Simulation summary

- the gas-phase protolysis NiCl2 + HBr → NiBrCl + HCl: PW6B95-D3(BJ)//ωB97X-D3(BJ) (remark: the same calculation in ωB97M-V missed its lab check on activation energies; the saddle lies below the separated products) activation enthalpy at 298 K (from separated reactants, triplet path) -28.6 kJ/mol
- gas-phase formation of Ge(CH3)4 and AlH(CH3)2 from GeH(CH3)3 and Al(CH3)3 via ligand exchange: PBE0-D3(BJ)//ωB97X-D3(BJ) (remark: not checked against measurements) activation enthalpy at 298 K (from separated reactants, singlet path) 84.6 kJ/mol
- the gas-phase ligand exchange SiH3F + BH3 → SiH4 + BH2F: PW6B95-D3(BJ)//ωB97X-D3(BJ) (remark: not checked against measurements) activation enthalpy at 298 K (from separated reactants, singlet path) 34.4 kJ/mol
- gas-phase protolysis Rh(EtCp)(chd) + HCOOH → Rh(HCOO)(chd) + EtCpH, EtCpH: 1-ethylcyclopentadiene, chd: 1,3-cyclohexadiene: r2SCAN-D4//ωB97X-D3(BJ) (remark: the same calculation in ωB97M-V missed its lab check on activation energies; the saddle lies below the separated products) activation enthalpy at 298 K (from separated reactants, singlet path) 84.6 kJ/mol
- gas-phase formation of SiH2FN(CH3)2 and SiHF3 from SiH3N(CH3)2 and SiF4 via ligand exchange: CCSD(T)//ωB97X-D3(BJ) (remark: not checked against measurements) activation enthalpy at 298 K (from separated reactants, singlet path) 143.8 kJ/mol
- the gas-phase protolysis In(CH3O)2(CH3) + CH3OH → In(CH3O)3 + CH4: r2SCAN-D4//ωB97X-D3(BJ) (remark: the same calculation in ωB97M-V missed its lab check on activation energies) activation enthalpy at 298 K (from separated reactants, singlet path) 53.7 kJ/mol
- gas-phase reaction Si(CH3)2(N(CH3)2)(OCH3) + CH3OH = Si(CH3)(N(CH3)2)(OCH3)2 + CH4: PBE0-D3(BJ)//ωB97X-D3(BJ) (remark: the same calculation in ωB97M-V missed its lab check on activation energies) activation enthalpy at 298 K (from separated reactants, singlet path) 160.5 kJ/mol
- gas-phase formation of InH3 and SiH3Cl from InH2Cl and SiH4 via ligand exchange: PBE0-D3(BJ)//ωB97X-D3(BJ) (remark: not checked against measurements) activation enthalpy at 298 K (from separated reactants, singlet path) 67.1 kJ/mol
- gas-phase protolysis NbCp(CO)4 + HI → NbI(CO)4 + CpH: ωB97M-V//ωB97X-D3(BJ) (remark: this method missed its lab check on activation energies) activation enthalpy at 298 K (from separated reactants, singlet path) 119.0 kJ/mol
- gas-phase reaction MoH2Cp2 + SiH(NH2)3 → MoH3Cp + Si(NH2)3(cyclo[CHCHCHCHCH]), second reactant: a molecular model of a hydride on nitride; surface modeled: silicon nitride: r2SCAN-D4//ωB97X-D3(BJ) (remark: not checked against measurements; the saddle lies below the separated products; another of the model's groups binds in the highest saddle, which may lie too low) activation enthalpy at 298 K (from separated reactants, singlet path) 193.4 kJ/mol
- gas-phase ligand exchange MoH2(EtCp)2 + Al(CH3)3 → MoH(EtCp)2(CH3) + AlH(CH3)2: r2SCAN-D4//ωB97X-D3(BJ) (remark: not checked against measurements) activation enthalpy at 298 K (from separated reactants, singlet path) 135.5 kJ/mol
- gas-phase oxidative addition Rh(acac)(cod) + N2H4 → Rh(acac)(NH2)2(cod), acac: acetylacetonate, cod: 1,5-cyclooctadiene: r2SCAN-D4//ωB97X-D3(BJ) (remark: the same calculation in ωB97M-V missed its lab check on activation energies; spin-contaminated) activation enthalpy at 298 K (from separated reactants, singlet path) 154.3 kJ/mol
- reaction of gaseous SiH(N(CH3)2)3 with Si2H6 to give SiH2(N(CH3)2)2 and CH3N(CH3)SiH2SiH3: ωB97M-V//ωB97X-D3(BJ) (remark: not checked against measurements) activation enthalpy at 298 K (from separated reactants, singlet path) 90.7 kJ/mol
- gas-phase abstraction MoH2(EtCp)2 + H → MoH2(cyclo[C(CHCH3)CHCHCHCH])(EtCp) + H2: r2SCAN-D4//ωB97X-D3(BJ) (remark: the same calculation in ωB97M-V missed its lab check on activation energies) activation enthalpy at 298 K (from separated reactants, doublet path) -6.7 kJ/mol
- gas-phase formation of BH(CH3)2 and GeH3CH3 from B(CH3)3 and GeH4 via ligand exchange: ωB97M-V//ωB97X-D3(BJ) (remark: not checked against measurements) activation enthalpy at 298 K (from separated reactants, singlet path) 139.7 kJ/mol
- protonolysis reaction SnHCl(g) + H2(g) → SnH2(g) + HCl(g): r2SCAN-D4//ωB97X-D3(BJ) (remark: the same calculation in ωB97M-V missed its lab check on activation energies; the saddle lies below the separated products) activation enthalpy at 298 K (from separated reactants, singlet path) 92.1 kJ/mol
- gas-phase oxidative addition Rh(EtCp) + H2O → RhH(EtCp)(OH): ωB97M-V//ωB97X-D3(BJ) (remark: this method missed its lab check on activation energies) activation enthalpy at 298 K (from separated reactants, triplet path) 52.7 kJ/mol
- gas-phase conversion of HfI4 to Hf(SiCl3)I3 via silylation by Si2Cl6 with release of SiCl3I: r2SCAN-D4//ωB97X-D3(BJ) (remark: not checked against measurements) activation enthalpy at 298 K (from separated reactants, singlet path) 202.6 kJ/mol
- the gas-phase ligand exchange Mo(CH2CHCH2)Cp(CO)2 + SiCl4 → MoCpCl(CO)2 + SiCl3CH2CHCH2: r2SCAN-D4//ωB97X-D3(BJ) (remark: not checked against measurements; part of the path wasn't followed, so the barrier may be higher) activation enthalpy at 298 K (from separated reactants, singlet path) 164.5 kJ/mol
- the gas-phase protolysis SiBr4 + HN(CH3)2 → SiBr3N(CH3)2 + HBr: ωB97M-V//ωB97X-D3(BJ) (remark: this method missed its lab check on activation energies) activation enthalpy at 298 K (from separated reactants, singlet path) 12.0 kJ/mol
- gas-phase abstraction Al(CH3CH(CH3)O)(CH3)2 + NH2 → Al(CH3CH(CH2)O)(CH3)2 + NH3: PBE0-D3(BJ)//ωB97X-D3(BJ) (remark: the same calculation in ωB97M-V missed its lab check on activation energies; the saddle lies below the separated products) activation enthalpy at 298 K (from separated reactants, doublet path) -71.0 kJ/mol
- protonolysis reaction AlH(CH3)F(g) + HF(g) → AlHF2(g) + CH4(g): r2SCAN-D4//ωB97X-D3(BJ) (remark: the same calculation in ωB97M-V missed its lab check on activation energies) activation enthalpy at 298 K (from separated reactants, singlet path) -40.4 kJ/mol
- protonolysis reaction Ta(CH3O)3Cl2(g) + CH3OH(g) → Ta(CH3O)4Cl(g) + HCl(g): PW6B95-D3(BJ)//ωB97X-D3(BJ) (remark: the same calculation in ωB97M-V missed its lab check on activation energies; the saddle lies below the separated products) activation enthalpy at 298 K (from separated reactants, singlet path) -2.2 kJ/mol
- vapor-phase conversion of RhCl(CO)2 into RhH(PH2)Cl(CO)2 via PH3 oxidative addition: ωB97M-V//ωB97X-D3(BJ) (remark: this method missed its lab check on activation energies) activation enthalpy at 298 K (from separated reactants, singlet path) -39.5 kJ/mol